According to DFT (r2SCAN), the (111) surface plane of Rh2Sr13 (P-1, No. 2) (top layer Sr, then Sr, Sr, Sr, Sr, Sr and Rh) has an E_vac − E_F of 2.46 eV.
According to DFT (r2SCAN), the (101) surface of YRh2GeSi (I4mm) (ending in Y over Rh) has an E_vac − E_F of 2.71 eV.
At the DFT (r2SCAN) level, the (110) surface plane of Co4MgTb (F-43m, No. 216) (top layer a half layer of Co, then TbMgCo2) shows an E_vac − E_F of 3.63 eV.
At the DFT (r2SCAN) level, the (100) surface plane of Pd3V (Pm-3m, No. 221) (top layer 2 Pd, then VPd) shows an E_vac − E_F of 4.65 eV.
At the DFT (r2SCAN) level, the (10-11) surface plane of Pt5Nd (P6/mmm, No. 191) (top layer Pt, then NdPt2) shows an E_vac − E_F of 4.55 eV.
According to DFT (r2SCAN), the (001) surface plane of In6Ba11O3 (I4/mcm, No. 140) (top layer 2 Ba, then Ba3In6) has an E_vac − E_F of 1.82 eV.
At the r²SCAN+rVV10 level, the (111) surface plane of half-Heusler BiPdYb (top layer Bi, then Pd) shows an E_vac − E_F of 4.78 eV.
According to DFT (r2SCAN), the (001) surface plane of GaIr2SrSi (P4/nmm, No. 129) (top layer Sr, then Ir) has an E_vac − E_F of 2.24 eV.
According to DFT (r2SCAN), the (100) surface plane of MoSnO4 (I4_1md, No. 109) (top layer O, then SnMoO2) has an E_vac − E_F of 4.64 eV.
At the r²SCAN+rVV10 level, the (001) surface of BaSr2SnO (P4/mmm) (ending in half a plane of Sr2O over BaSn) shows an E_vac − E_F of 2.01 eV.
According to DFT (r2SCAN), the (10-10) surface plane of ZnPdEr (P-62m, No. 189) (top layer Zn, then Pd) has an E_vac − E_F of 3.97 eV.
At the DFT (r2SCAN) level, the (111) surface plane of inverse perovskite InDy3N (top layer a half layer of N, then Dy3In) shows an E_vac − E_F of 3.93 eV.
At the DFT (r2SCAN) level, the (100) surface of Zr2CoH5 (P4/ncc) (ending in H over Zr) shows an E_vac − E_F of 3.04 eV.
According to DFT (r2SCAN), the (100) surface plane of V5MnO12 (C2, No. 5) (top layer 3 O, then O, 2 V and 2 O) has an E_vac − E_F of 5.88 eV.
At the DFT (r2SCAN) level, the (101) surface of NiB (I41/amd) (ending in Ni over B and Ni) shows an E_vac − E_F of 4.87 eV.
At the DFT (r2SCAN) level, the (100) surface of VWO4 (Cmmm) (ending in O over VWO2) shows an E_vac − E_F of 4.79 eV.
At the DFT (r2SCAN) level, the (001) surface plane of ordered YMg0.2Zn0.8 (P4/mmm, No. 123) (top layer Mg, then Y) shows an E_vac − E_F of 3.32 eV.
According to DFT (r2SCAN), the (001) surface plane of Rh2NdGe2 (I4/mmm, No. 139) (top layer Nd, then Ge) has an E_vac − E_F of 2.57 eV.
At the DFT (r2SCAN) level, the (30-2) surface of La4IrO7 (C2/m) (ending in LaO3 (out of La2IrO7) over La, La2IrO5 (out of La2IrO7) and La) shows an E_vac − E_F of 2.71 eV.
At the DFT (r2SCAN) level, the (001) surface plane of Co2CeSi2 (I4/mmm, No. 139) (top layer a half layer of Ce, then Si) shows an E_vac − E_F of 2.34 eV.
According to DFT (r2SCAN), the (0001) surface plane of Bi2Ti3 (R-3m, No. 166) (top layer Bi, then 3 Ti) has an E_vac − E_F of 3.72 eV.
According to DFT (r2SCAN), the (110) surface of Y4GaCBi (Cmcm) (ending in Ga over Y) has an E_vac − E_F of 3.72 eV.
At the DFT (r2SCAN) level, the (101) surface plane of Ni2YbGe2 (I4/mmm, No. 139) (top layer Ni, then Ge) shows an E_vac − E_F of 4.82 eV.
According to DFT (r2SCAN), the (001) surface plane of Pd6CrMg (P4/mmm, No. 123) (top layer 2 Pd, then CrPd) has an E_vac − E_F of 4.88 eV.